DFT results

PET-OMAD-S (machine-learned potential) predicts that monoclinic Cs2KAg3C6 (#12) has a highest zone-centre vibration of the computed cell of 1974 cm⁻¹ and an energy of mixing from CsAgC2 and KAgC2 in the P4/mmm structure of 9.263 meV/atom.
DFT-r2SCAN predicts that K2NaLuF6 (I4/m) has a formation energy of -3.6 eV per atom.
r2SCAN+D4 predicts that Ga4AlAs5 (I-4) has a theoretical band gap of 1.3 eV. In experiments on Al0.2Ga0.8As (alloy, F-43m), the band gap is 1.7 eV (film, host layers of quantum well solar cell).
DFT-HSE06 predicts that tetragonal SnGeO4 (#119) ((001)-plane biaxial strain: -2.4%, cell clamped out of plane) has a theoretical band gap of 3.6 eV.